We ran DFT-r2SCAN on LuAg2ScO4 (space group P2/m) and found that its high-frequency dielectric constant ε_∞ is 5.13, its min. optical phonon freq. (Γ point) is 50 cm⁻¹ and its wavenumber of the highest vibrational mode at the Brillouin zone center with TO–LO splitting is 661 cm⁻¹.